When Sc2H3P3O9 [P63/m] ((0001) in-plane biaxial strain of +2.4%) is calculated with HSE03, the computed energy gap is 6.28 eV.
We ran GGA-PBE on Ta2AsP [Imm2] (under biaxial strain of -2.25% in the (001) plane, other dimensions fixed) and found that its computed energy gap is 0.00 eV.